{"compound": "W on Ga's site near the interface of amorphous SiO2 on amorphous InGaZnO4 (model 2)", "system": "4.0 Å into the a-InGaZnO4 from interface 1", "method": "HISS", "remark": "one site in one model; shallow levels aren't counted; includes a wider rearrangement of the stack", "only stable charge state within the gap of amorphous InGaZnO4 [e]": 3}